Crystal, Case, Functional, Remark, Minimum Ti–N bond length [angstrom], Longest Ti–N bond length [angstrom], Ti(surface)-Zn(adsorbate) bond distance [angstrom]
clean TiN(100) slab, "surface Ti atom (bonded to 5 N, and to Zn of the adsorbate; level with the adsorbate-free surface's top heavy atom; one of 2 alike) beside the adsorbed product of the step ZnEt2 → ZnEt* + Et*, areal coverage of 0.86 per square nanometer", r2SCAN+rVV10, the product may have lower forms, 2.07, 2.19, 2.56